PET-OMat-S (machine-learned potential) predicts that a neutral vacancy on the Mo sublattice (site 1 of 2) in trigonal VMo<sub>3</sub>N<sub>4</sub> in P-3m1 (32-atom host supercell, chemical potentials taken from the elemental phases) has an energy of formation of 1.20 eV.

DFT-LDA predicts that a neutral vacancy on the Cd sublattice in rhombohedral PbCdSeTe in R3m (28-atom host supercell, chemical potentials taken from the elemental phases) (remark: doubtful: it includes the strain energy of another functional's geometry) has an energy of formation of 1.59 eV.

PET-OMat-S+D3(BJ) (machine-learned potential) predicts that a neutral Cu interstitial in t-Se (27-atom host supercell, chemical potentials taken from the elemental phases) has an energy of formation of 0.92 eV.

GGA-PBEsol predicts that a neutral As vacancy (site 3 of 6) in GaAl2As3 in Cm (36-atom cell, from the pure elements) has an energy of formation of 3.49 eV.

rev-vdW-DF2 predicts that a neutral Ti vacancy in TiMoSe2Te2 in P3m1 (24-atom cell, from the pure elements) has an energy of formation of 3.17 eV.

LAK predicts that a neutral Mg vacancy (next to 2 As and 10 Mg) in Mg6SnAs in Amm2 (32-atom cell, from the pure elements) (remark: doubtful: it includes the strain energy of another functional's geometry) has an energy of formation of 0.15 eV.

MACE-MPA-0 (machine-learned potential) predicts that a neutral vacancy on the S sublattice (site 4 of 4) in monoclinic MgZn<sub>4</sub>S<sub>4</sub>Se in Cm (30-atom host supercell, chemical potentials taken from the elemental phases) has an energy of formation of 3.82 eV.

r2SCAN meta-GGA gives neutral Mg on the Sn site in chalcopyrite MgSnP<sub>2</sub> (32-atom host supercell, chemical potentials taken from the elemental phases) (remark: doubtful: it includes the strain energy of another functional's geometry) an energy of formation of 1.36 eV.